1. Ru₂CrAl in P4/mmm, no. 123: r²SCAN slope of ln(magnetic moment) vs. ln(volume) 2.67, B 234 GPa
2. Ba₆Ga₅O in R3̄c, no. 167: r²SCAN slope of ln(magnetic moment) vs. ln(volume) 0.90, B 32.3 GPa
3. Sr₂ZnRuO₆ in C2/m, no. 12: r²SCAN slope of ln(magnetic moment) vs. ln(volume) 0.06, B 149 GPa
4. Sc₂FeAl₄Si₂ in I4/mmm, no. 139: r²SCAN slope of ln(magnetic moment) vs. ln(volume) 2.33, B 103 GPa
5. La₂Co₄GeSi₃ in P4mm, no. 99: r²SCAN slope of ln(magnetic moment) vs. ln(volume) 2.98, B 106 GPa
6. Co₂HfGe in Fm3̄m, no. 225: r²SCAN slope of ln(magnetic moment) vs. ln(volume) 0.98, B 189 GPa
7. KNi(CO₃)₂ in R3̄, no. 148: r²SCAN+U slope of ln(magnetic moment) vs. ln(volume) 0.63, B 49.3 GPa
8. Y₂MnB₁₀ in Pbam, no. 55: r²SCAN slope of ln(magnetic moment) vs. ln(volume) 1.42, B 185 GPa
9. Y3IrIn in Fmmm: r²SCAN slope of ln(magnetic moment) vs. ln(volume) 2.54, B 66.2 GPa
10. SrFe₄P₁₂ skutterudite: r²SCAN slope of ln(magnetic moment) vs. ln(volume) 4.89, B 148 GPa
11. Y₂Co₂Ge₂C in C2/m, no. 12: r²SCAN slope of ln(magnetic moment) vs. ln(volume) 3.23, B 116 GPa
12. La4Au in I4/m: r²SCAN slope of ln(magnetic moment) vs. ln(volume) 3.50, B 27.4 GPa
13. Fe₉Rh₇ in Pm3̄m, no. 221: r²SCAN slope of ln(magnetic moment) vs. ln(volume) 0.38, B 203 GPa
14. CoRuAlGe in F4̄3m, no. 216: r²SCAN slope of ln(magnetic moment) vs. ln(volume) 3.75, B 201 GPa
15. Fe₃Co₅ in Cmmm, no. 65: r²SCAN slope of ln(magnetic moment) vs. ln(volume) 0.30, B 208 GPa
16. YNi₄Au in F4̄3m, no. 216: r²SCAN slope of ln(magnetic moment) vs. ln(volume) 1.68, B 159 GPa